Simulation summary

Ti5MoIr6 in Pm, (010)-plane biaxial strain: -1.5% by PBEsol -> longest Mo bond length in the first coordination shell 2.926 Å, lattice strain Δd/d_0 of the (010) planes 1.322 %